Computed values

compound & space group & functional & result \\
\hline
GdCu2Ge2 & #139 & PET-OMat-S (machine-learned potential) & lowest optical phonon at the zone centre (negative if imaginary) 44.58 cm⁻¹ \\
CuNi$_{3}$Ti$_{2}$ & P$\bar{3}$m1, #164 & DFT (PBEsol) & calculated band gap 0.00 eV \\